Simulation summary

compound, space group, case, functional, remark, E_surf [J m⁻²]
InAlNSb, P3m1, "(11-20) facet, 3.9 Å thick layer", DFT-PBEsol, -, 0.2
NbP, I4_1md, "(110) facet, 5.9 Å thick layer", DFT-PBEsol, -, 2.5
α-cristobalite-like CO2, P41212, "(001) surface, 12.7 Å film", r2SCAN+D3(BJ), -, -0.4
RuNi, R-3m, "(10-10) surface, 3.7 Å film", SevenNet-0 (machine-learned potential), -, 2.1
TaAs2, C2/m, "(001) facet, 20.2 Å thick layer", MACE-MPA-0+D3(BJ) (machine-learned potential), -, 2.3
B27 TiSi, -, "(100) facet, 6.5 Å thick layer", PBE+D2, doubtful: it includes the strain energy of another functional's geometry, 2.8
galena (PbS), Fm-3m, "(110) surface, 8.3 Å film", DFT-PBEsol, -, 0.4
Sc2GaN3, Immm, "(010) surface, 4.5 Å film", WC, doubtful: it includes the strain energy of another functional's geometry, 1.0